First-principles data

| crystal | space group | system | method | remark | substitution energy E_sub [eV] |
|---|---|---|---|---|---|
| CaGe2O5 | P-1 | As substituting for O (site 1 of 5), 1 in 20 | PBEsol | - | 6.54 |
| KNaPtTe2 | Cmc21, orthorhombic | Br replacing Te (Br_Te) (7-fold site), on 1 of 12 sublattice sites | MACE-MPA-0 (machine-learned potential) | - | -0.22 |
| NbNi2Sn | Fm-3m, cubic | In replacing Sn (In_Sn), on 1 of 8 sublattice sites | HSE06 | doubtful: it includes the strain energy of another functional's geometry | -0.02 |
| rock salt SeSn | - | Ru replacing Sn (Ru_Sn), on 1 of 16 sublattice sites | PBEsol | doubtful | 2.33 |
| CuAl2-type AgIn2 | - | Hf replacing In (Hf_In), on 1 of 16 sublattice sites | PET-MAD-S 1.6 (machine-learned potential) | - | 0.22 |
| CuSSb | Pnma, orthorhombic | Nb replacing Sb (Nb_Sb), on 1 of 8 sublattice sites | r2SCAN+D3(BJ) | doubtful | 1.02 |
| AgC2N3 | Pnma, orthorhombic | As replacing C (As_C) (site 2 of 2), on 1 of 16 sublattice sites | r2SCAN | - | 2.17 |
| anti-ReO3 Cu3N | - | Cd replacing Cu (Cd_Cu), on 1 of 24 sublattice sites | PBEsol | doubtful | 0.09 |